Computed values

MnSiSr (P4/nmm) | DFT-PBEsol | bulk modulus 35 GPa
Al2BaTe4 (P4/nbm), (101) surface plane, 7.8 Å thick | DFT-PBEsol | ionization potential 5.25 eV
AsInO4 (I41/amd) | r2SCAN+rVV10 (remark: doubtful: it includes the strain energy of another functional's geometry) | formation energy -1.64 eV/atom [expt.: AsInO4 (phase not stated): formation enthalpy -233.8 kcal/mol (298 K)]
BaMnO7P2 (P-1) | DFT-PBEsol | largest spin moment on one atom 4.027 μB